Computed values

Compound  Symmetry  Case  Theory  Result
YGeF7  Pmmn  -  r2SCAN+rVV10  energy of formation -3.4 eV/atom
RhZrSbSe5  P21/m  -  r2SCAN+rVV10  net moment 0.0 μB/atom
RbLuGeTeO7  Ima2  -  GGA-PBEsol  bulk modulus 148 GPa
Ca2(CN2)Cl2  C2/m  -  r²SCAN  density 2.48 g/cm³; energy above competing phases -21 meV/atom; cohesive energy 5.20 eV/atom
Rb4AuInSn3  Cc  -  r²SCAN  net moment 0.0 μB/atom
MgTi2O4  Fd-3m  no spin  r²SCAN  volume 11 Å³/atom
eta-Mn3N2  I4/mmm  -  r²SCAN  shear modulus 93 GPa; Young's modulus 229 GPa
NaTcO(AsO4)  Pna21  (100) surface plane  r²SCAN  surface energy 0.6 J/m2